Computed values

Compound  Symmetry  System  Functional  Remark  Result
the reaction Rh(cod)(Cp)* → Rh(Cp)* + cod* on Rh(100)  -  cod: 1,5-cyclooctadiene  r²SCAN+rVV10//rev-vdW-DF2  the same calculation in rev-vdW-DF2 missed its lab check; a much lower path may exist; DFT didn't follow the whole path  activation energy (Ea) relative to the adsorbed reactant state 2.16 eV; apparent activation energy relative to the gas-phase reactant -0.24 eV
InAl3P4  P-43m  Na on In's site, an ordered alloy  DFT-r2SCAN  -  net atomic charge of Na from Bader analysis, defect charge state +1 0.79 e; net atomic charge of Na from Bader analysis, defect charge state 0 0.79 e; net atomic charge of Na from Bader analysis, defect charge state -1 0.79 e; net atomic charge of Na from Bader analysis, defect charge state -2 0.79 e
am-Al2O3 with a surface OH concentration of 7.2 per nm²  -  C atom (bonded to H and 2 N; one of 2 alike) of intact adsorbed 1,2,4-triazole, surface concentration Γ = 0.90 nm⁻²  r²SCAN ΔSCF on r²SCAN+rVV10 geometries  not checked against measurements; one small patch, and a learned potential made the glass; the surface is metastable, as it has a lower form  initial-state part of the C 1s shift (relative to C bonded to H and 2 N in gaseous triazole, a mean over 2 such atoms) 0.69 eV
reaction SiH3N(CH3)2* → N(CH3)2* + SiH3* on Co/Si-terminated CoSi(100) precovered with 3.2 Me-amd per nm²  -  1.56 nm² cell, Me-amd: N,N'-dimethylacetamidinate  harmonic transition-state theory on RPBE//rev-vdW-DF2  it may split as it lands; the layer has a lower arrangement that the search missed; only an estimate, as no saddle converged; may be too fast, as any rise to the separated fragments isn't counted; the reactant is unbound in this method, so this means little  log₁₀ of the forward rate constant kf (s⁻¹) at 200 °C -0.1; log₁₀ of the forward rate constant kf (s⁻¹) at 300 °C 2.3; log₁₀ of the forward rate constant kf (s⁻¹) at 400 °C 4.0